{"formula": "MgYPd2", "sg": "P4/mmm", "xc": "TM", "formation energy per atom [eV per atom]": -0.69}
{"formula": "tetragonal Li5PS", "sg": "P4/mmm", "xc": "hybrid DFT (HSE06)", "remark": "doubtful: it includes the strain energy of another functional's geometry", "formation energy per atom [eV per atom]": -1.02}
{"formula": "rhombohedral gold bismuth sulfide AuBiS2", "sg": "R-3m", "xc": "WC", "formation energy per atom [eV per atom]": -0.17}
{"formula": "Y2ScInN4", "sg": "P4/mmm", "xc": "vdW-DF3-opt1", "formation energy per atom [eV per atom]": -1.46}
{"formula": "Fe2P-type NiCoP", "xc": "DFT-PBEsol", "formation energy per atom [eV per atom]": -0.59}
{"formula": "tetragonal iridium palladium nickel silicide IrPdNi2Si2", "sg": "P4mm", "xc": "RPA@r2SCAN", "formation energy per atom [eV per atom]": -0.52}
{"formula": "MgZn6Te7", "sg": "R3m", "xc": "r2SCAN+D3(BJ)", "remark": "doubtful: it includes the strain energy of another functional's geometry", "formation energy per atom [eV per atom]": -0.59}
{"formula": "stannite-type SnZnAg2S4", "xc": "MS0", "formation energy per atom [eV per atom]": -0.37}
{"formula": "monoclinic strontium tin selenide SrSnSe2", "sg": "Cm", "xc": "DFT (r2SCAN)", "formation energy per atom [eV per atom]": -1.40}
{"formula": "orthorhombic intermetallic Mo2Al", "sg": "Fmmm", "xc": "hybrid DFT (HSE06)", "remark": "doubtful: it includes the strain energy of another functional's geometry", "formation energy per atom [eV per atom]": -0.08}
{"formula": "orthorhombic TaSi2CGe2", "sg": "Imm2", "xc": "r2SCAN+rVV10", "remark": "doubtful: it includes the strain energy of another functional's geometry", "formation energy per atom [eV per atom]": 0.28}
{"formula": "tetragonal intermetallic Au5Pt3", "sg": "P4/mmm", "xc": "MACE-MPA-0 (machine-learned potential)", "formation energy per atom [eV per atom]": 0.05}
{"formula": "orthorhombic Ga3InPAs3", "sg": "Amm2", "xc": "hybrid DFT (HSE06)", "remark": "doubtful: it includes the strain energy of another functional's geometry", "formation energy per atom [eV per atom]": -0.40}
{"formula": "orthorhombic AlIn3As2P2", "sg": "Cmm2", "xc": "hybrid DFT (HSE06)", "formation energy per atom [eV per atom]": -0.42}
{"formula": "PbSi6C", "sg": "P3m1", "xc": "DFT (r2SCAN)", "formation energy per atom [eV per atom]": 0.47}
{"formula": "orthorhombic strontium lanthanum silver selenide SrLaAgSe3", "sg": "Cmcm", "xc": "r2SCAN+D3(BJ)-ATM", "formation energy per atom [eV per atom]": -1.81}
{"formula": "orthorhombic intermetallic ScYPt2", "sg": "Amm2", "xc": "PET-MAD-S 1.6 (machine-learned potential)", "formation energy per atom [eV per atom]": -1.32}
{"formula": "Ti2TaSb", "sg": "P4/mmm", "xc": "MS-PBEl", "remark": "doubtful: it includes the strain energy of another functional's geometry", "formation energy per atom [eV per atom]": -0.36}
{"formula": "In2Ge2O7", "sg": "P21/c", "xc": "r2SCAN+D3(BJ)", "formation energy per atom [eV per atom]": -1.86}
{"formula": "tetragonal intermetallic MoPtAl2", "sg": "P4/mmm", "xc": "DFT (LDA)", "formation energy per atom [eV per atom]": -0.59}
{"formula": "GeSiC", "sg": "Imm2", "xc": "rMS-RPBEl", "formation energy per atom [eV per atom]": 0.41}
{"formula": "tetragonal zinc cobalt nitride Zn3CoN", "sg": "P4/mmm", "xc": "DFT-PBEsol", "formation energy per atom [eV per atom]": 0.23}
{"formula": "D022 Ni3W", "xc": "GAM", "formation energy per atom [eV per atom]": 0.02}
{"formula": "Sc2RuZn2", "sg": "I4/mmm", "xc": "BLYP", "formation energy per atom [eV per atom]": -0.48}
{"formula": "rhombohedral sodium rhodium selenide NaRhSe2", "sg": "R3m", "xc": "DFT (LDA)", "remark": "doubtful: it includes the strain energy of another functional's geometry", "formation energy per atom [eV per atom]": -0.63}
{"formula": "θ-Al2Cu", "sg": "I4/mcm", "xc": "DFT (r2SCAN)", "formation energy per atom [eV per atom]": -0.16, "experiment": "formation enthalpy -9.75 kcal/mol, or -0.141 eV/atom (298 K)"}
{"formula": "tetragonal intermetallic Rh5Au", "sg": "P4/mmm", "xc": "PET-OMat-S (machine-learned potential)", "formation energy per atom [eV per atom]": 0.06}
{"formula": "monoclinic ZnSr2O2Cl2", "sg": "C2/m", "xc": "DFT (LDA)", "remark": "doubtful: it includes the strain energy of another functional's geometry", "formation energy per atom [eV per atom]": -2.53}
{"formula": "monoclinic Ga4TeSe2S", "sg": "Cm", "xc": "r2SCAN+D3(BJ)", "formation energy per atom [eV per atom]": -0.62}
{"formula": "rhombohedral In3BNSb3", "sg": "R3m", "xc": "hybrid DFT (HSE06)", "formation energy per atom [eV per atom]": 0.37}
{"formula": "trigonal intermetallic LaYGa2Zn2", "sg": "P-3m1", "xc": "rev-vdW-DF2", "remark": "doubtful: it includes the strain energy of another functional's geometry", "formation energy per atom [eV per atom]": -0.60}
{"formula": "trigonal zirconium titanium molybdenum nitride ZrTiMoN3", "sg": "P312", "xc": "hybrid DFT (HSE06)", "formation energy per atom [eV per atom]": -1.14}